With WC, we obtain for Be2Si2PBi3 (C2) a calculated smallest direct gap of 0.348 eV.
With r2SCAN, we obtain for tetragonal Zr2NbC3 (I4/mmm, #139) a formation energy of -0.94 eV/atom.
With r2SCAN, we obtain for hexagonal Mg3Y3CuSi2 (P-62m, #189) (remark: doubtful) a phonon-limited resistivity at 300 K of 65.9 μΩ cm.
With DD-RSH-CAM, we obtain for rhombohedral ordered Hg0.25Zn0.75Se (R3m, #160) a calculated band gap of 1.49 eV.
With HSE06+D3(BJ), we obtain for trigonal cupric oxide (P3_221, #154) a calculated band gap of 0.00 eV.
With HSE06, we obtain for cubic strontium hexafluorotitanate (Fm-3m, #225) a calculated smallest direct gap of 7.158 eV.
With PBEsol, we obtain for orthorhombic Y2ZnGa (Amm2, #38) a density of states within about 0.2 eV of the Fermi level of 1.024 states/eV per atom, a mean Fermi velocity of 2.540 10⁵ m/s, a Drude plasma energy (mean over directions) of 3.035 eV and a resistivity times mean free path, ρλ (mean over directions) of 18.27 10⁻¹⁶ Ω m².
With LDA, we obtain for orthorhombic NbMoSi4C6 (Pmm2, #25) (remark: doubtful: it includes the strain energy of another functional's geometry) a formation energy of 0.04 eV/atom.
With BEEF-vdW, we obtain for tetragonal CaCd3Zn (I4mm, #107) a formation energy of -0.19 eV/atom.
With r2SCAN, we obtain for delta-AuSn (P6_3/mmc, #194) (+1% uniaxial strain along [11-20]) (remark: doubtful: the k-mesh, or the interpolation on it, may be too coarse; without LO-TO splitting) a highest zone-center phonon frequency of 155 cm-1.
Calculations on Sc3In3ZrSe8 (R-3m) with PBEsol yield a lowest optical phonon at the zone centre (negative if imaginary) of 36.16 cm⁻¹.
Calculations on orthorhombic ordered ZnS0.5Se0.5 (Pmm2, #25) with optB86b-vdW yield a calculated smallest direct gap of 1.538 eV.
Calculations on tetragonal KGaPo2 (I4/mcm, #140) with r2SCAN (remark: without LO-TO splitting) yield a highest zone-center phonon frequency of 200 cm-1.
With r2SCAN, we obtain for monoclinic Sr3YSi4 (Cm, #8) a volume of 26.0 Å³/atom.
Calculations on rhombohedral Mg2SiGeSe6 (R3, #146) with PET-OMAD-S (machine-learned potential) yield a bulk modulus of 61 GPa.
With optB88-vdW, we obtain for tetragonal PdCuGa2 (P4/mmm, #123) a density of states within about 0.2 eV of the Fermi level of 0.251 states/eV per atom and a mean Fermi velocity of 9.997 10⁵ m/s.